First-principles data

We ran r2SCAN+rVV10 on the band of the N-H stretch of weakly hydrogen-bonded NH bonded to two Si (one mode per cell) at the reacting site before the step N-HfCl3* + NH3 → N-HfCl2(NH2)* + HCl (earlier: HfCl4 binds at N-H and loses Cl as HCl) on (0001) face of beta-Si3N4 carrying 6.0 NH2 sites and 6.0 NH sites per nm² (simulation cell of 1.5 nm²) (remark: such values missed their lab check in r2SCAN+rVV10; rough for a hydrogen-bonded group) and found that its anharmonic wavenumber estimated from a Morse potential is 3192 1/cm. We ran LDA on monoclinic (P21/c) ZrO2 with Al on 3.12% of the cation sites and Ta on 3.12% of the cation sites (stress-free, one quasi-random Zr30AlTaO64 cell) and found that its orientationally averaged static dielectric constant, clamped cell is 19.7, its lowest principal low-frequency permittivity at constant strain, electronic plus ionic is 16.1, its intermediate principal static dielectric constant at constant strain is 20.6 and its highest principal static k value at fixed strain is 22.4. We ran LAK on r2SCAN geometries on an In atom (bonded to 5 O and 1 H; to 5 O without the defect; 2.30 Å from the defect) at interstitial H (charge -1; as H on metal; nearest metals Zn at 1.6 Å, In at 2.3 Å, In at 2.6 Å, Ga at 3.4 Å and In at 3.6 Å) in In-Ga-Zn oxide (amorphous, 2:2:1 metal atomic ratio) (remark: such values missed their lab check, which had only other elements; a learned potential made the glass; usually not the lowest form at this charge) and found that its indium-115 quadrupolar coupling C_Q is -202 MHz. When a germanium-for-nitrogen substitution (Ge_N) in wurtzite GaN (charge +1, spin 1, about C3v symmetry, nucleus: Ga with 3 N at 1.94 Å and 1 Ge at 2.26 Å, 2.26 Å from the atom with the most spin) is calculated with PBEsol on HSE06 geometries (remark: the isotropic part lacks core polarization), the isotropic hyperfine parameter a(⁶⁹Ga) is -45.5 MHz and the anisotropic part (A∥ − a_iso)/2 of the ⁶⁹Ga hyperfine interaction is -1.33 MHz. When Al(CH3)Br2* dissociation into AlBr2* and CH3* on the Al/Sc-terminated Al3Sc(111) surface is calculated with RPBE//rev-vdW-DF2, the ETS − EIS, with the adsorbed reactant as initial state is 0.93 eV and the ETS relative to the gas-phase reactant is -0.01 eV. When CH3F(a) → CH3(a) + F(a) on the Ru(0001) facet is calculated with harmonic transition-state theory on RPBE//rev-vdW-DF2 (remark: the reactant is unbound in this method, so this means little), the base-10 logarithm of the forward reaction rate constant in s⁻¹ at 200 °C is -3.1, the base-10 logarithm of the forward reaction rate constant in s⁻¹ at 300 °C is -0.5 and the base-10 logarithm of the forward reaction rate constant in s⁻¹ at 400 °C is 1.3. We ran CCSD(T)//ωB97X-D3(BJ) on the gas-phase bond fission of AuCl2 yielding AuCl + Cl (remark: not checked against measurements) and found that its bond dissociation energy at 0 K is 2.36 eV. We ran r2SCAN with half a core hole on an O atom (neighbours Zn at 2.01 Å (which has 4 O), Zn at 2.03 Å (4 O), In at 2.14 Å (5 O), In at 2.22 Å (5 O)) in In-Ga-Zn oxide (amorphous, 1:1:4 metal atomic ratio) (defect-free, melt-quenched sample 1, broadened by 1 eV, energy scale aligned to the experimental peak of ZnO) (remark: not checked against measurements; a learned potential made the glass) and found that its peak photoabsorption cross section in the single-peaked O K-edge spectrum is 1.37 Mb.